Within r2SCAN+rVV10, amorphous Ta18.9Bi8.1Zn2.9Ti2.6O67.5 (remark: a learned potential made the glass; this method failed its lab check; its conductivities tend to be low) is found to have an Allen–Feldman κ at 100 K of 0.314 W/(m·K), an Allen–Feldman κ at 150 K of 0.424 W/(m·K), an Allen–Feldman κ at 200 K of 0.506 W/(m·K), an Allen–Feldman κ at 250 K of 0.566 W/(m·K), an Allen–Feldman κ at 400 K of 0.668 W/(m·K) and an Allen–Feldman κ at 500 K of 0.701 W/(m·K).

Within r2SCAN+rVV10, amorphous GeSiSe (atomic ratio Ge:Si:Se = 35:26:39) (remark: a learned potential made the glass; this method failed its lab check; its conductivities tend to be low) is found to have an Allen–Feldman κ at 600 K of 0.228 W/(m·K).